3R-MoS2 (space group R3m), point defect Sr_{Mo} / DD-RSH-CAM (remark: this charge state isn't settled) / nearest-neighbour Sr–S distance, charge state -3 2.68 Å / distance of the Sr atom from the lattice site, charge -3 0.02 Å